Computed values

With HSE06 on r2SCAN geometries, we obtain for an O atom (bonded to 2 In and 2 Ga at 1.85 to 2.26 Å) in amorphous In-Ga-O with In:Ga = 1:2 (defect-free, quenched sample 8) (remark: such values missed their lab check; a learned potential made the glass) a ¹⁷O NMR quadrupolar coupling parameter C_Q of 3.11 MHz. Calculations on an O atom (bonded to 2 In and 2 Ga; 3.99 Å from the defect) at an O vacancy holding one H (charge -1; as H on metal; the missing O was bonded to 2 In and 2 Ga; nearest metals Ga at 1.7 Å, Ga at 1.9 Å, In at 2.9 Å, In at 3.4 Å and In at 3.4 Å) in amorphous In-Ga-Zn oxide (In:Ga:Zn = 3:2:1) with HSE06 on r2SCAN geometries (remark: such values missed their lab check; a learned potential made the glass; it may ionize in a larger cell; metals trap two of the electrons, and in HSE06 such forms are almost never as stable as charge +1; includes a lasting rearrangement of the glass) yield a ¹⁷O NMR quadrupolar coupling parameter C_Q of -3.55 MHz. Calculations on an O atom (bonded to 4 Zn; 2.97 Å from the defect) at an O vacancy holding one H (charge +1; as H on metal; the missing O was bonded to 1 In and 2 Zn; nearest metals Zn at 1.8 Å, In at 2.0 Å, Zn at 2.6 Å, Zn at 3.4 Å and Zn at 3.4 Å) in amorphous mixed oxide of indium, gallium and zinc in the atomic proportions 2:1:3 with r2SCAN (remark: such values missed their lab check; a learned potential made the glass) yield a ¹⁷O NMR quadrupolar coupling parameter C_Q of 1.76 MHz and an electric field gradient asymmetry parameter of 0.30. With r2SCAN, we obtain for an O atom (bonded to 1 In, 1 Ga and 1 Zn; 3.61 Å from the defect) at an O vacancy holding one H (charge -1; as H on metal; the missing O was bonded to 1 In and 2 Zn; nearest metals Zn at 1.6 Å, Zn at 1.8 Å, In at 1.8 Å, Zn at 2.8 Å and In at 2.9 Å) in amorphous mixed oxide of indium, gallium and zinc in the atomic proportions 1:1:4 (remark: such values missed their lab check; a learned potential made the glass; metals trap two of the electrons, and in HSE06 such forms are almost never as stable as charge +1) a ¹⁷O NMR quadrupolar coupling parameter C_Q of 4.72 MHz and an electric field gradient asymmetry parameter of 0.86. Calculations on an O atom (bonded to 2 In and 2 Zn; 3.40 Å from the defect) at interstitial H (charge -1; as a hydroxyl; nearest metals In at 2.4 Å, Zn at 2.5 Å, Zn at 2.5 Å, In at 2.6 Å and Zn at 3.4 Å) in amorphous In-Zn oxide (In:Zn = 1:2) with r2SCAN (remark: such values missed their lab check; a learned potential made the glass; it may ionize in a larger cell; metals trap two of the electrons, and in HSE06 such forms are almost never as stable as charge +1) yield a ¹⁷O NMR quadrupolar coupling parameter C_Q of 2.33 MHz and an electric field gradient asymmetry parameter of 0.18. With r2SCAN, we obtain for an O atom (bonded to 3 Ga at 1.81 to 2.19 Å) in amorphous Ga2O3 (defect-free, quenched sample 6) (remark: such values missed their lab check; a learned potential made the glass) a ¹⁷O NMR quadrupolar coupling parameter C_Q of 5.63 MHz and an electric field gradient asymmetry parameter of 0.47. With HSE06 on r2SCAN geometries, we obtain for an O atom (bonded to 1 In, 1 Ga and 2 Zn; 3.46 Å from the defect) at an O vacancy with one H 4.2 Å away (charge -1; as H on metal; the missing O was bonded to 2 In, 1 Ga and 1 Zn; the metals nearest to the vacant site are In at 1.6 Å, In at 2.0 Å, Zn at 2.2 Å, Ga at 3.3 Å and Ga at 3.4 Å) in amorphous form of InGaZnO4 (remark: such values missed their lab check; a learned potential made the glass; metals trap two of the electrons, and in HSE06 such forms are almost never as stable as charge +1) a ¹⁷O NMR quadrupolar coupling parameter C_Q of -3.99 MHz. With r2SCAN, we obtain for an O atom (bonded to 2 Ga and 1 Zn; 3.09 Å from the defect) at interstitial H (charge -1; as a hydroxyl; nearest metals Zn at 2.5 Å, Zn at 2.5 Å, Ga at 2.6 Å, Ga at 2.6 Å and Ga at 2.9 Å) in amorphous mixed oxide of indium, gallium and zinc in the atomic proportions 1:2:1 (remark: such values missed their lab check; a learned potential made the glass; metals trap two of the electrons, and in HSE06 such forms are almost never as stable as charge +1; includes a lasting rearrangement of the glass) a ¹⁷O NMR quadrupolar coupling parameter C_Q of 6.13 MHz and an electric field gradient asymmetry parameter of 0.60.